Calculated properties

Cs2AgAlF6 (space group Fm-3m)
functional: HSE06
calculated band gap: 5.68 eV

NiMo17S36 (space group Amm2)
functional: HSE06+D3
density: 5.25 g/cm³
energy above competing phases: 77 meV/atom

ScZrInB3 (space group P-3m1)
functional: r²SCAN
volume: 13.3 Å³/atom

BaCdSe2 (space group Pnma)
functional: r2SCAN+rVV10
density: 5.73 g/cm³
energy above competing phases: 22 meV/atom
cohesive energy: 3.80 eV/atom

LuAP (space group Ia-3)
functional: r²SCAN
formation energy: -3.57 eV/atom

BaMgTe2 (space group R-3m)
functional: r²SCAN
electronic permittivity by r2SCAN: 6.59

MgGa2GeP4 (space group Pc)
functional: HSE06
calculated band gap: 1.71 eV

CrSn4O11 (space group P-1)
functional: HSE06
calculated band gap: 3.14 eV